CaAuCuGe2 in I-4m2 | r2SCAN | density of states within about 0.4 eV of the Fermi level 0.304 states/eV per atom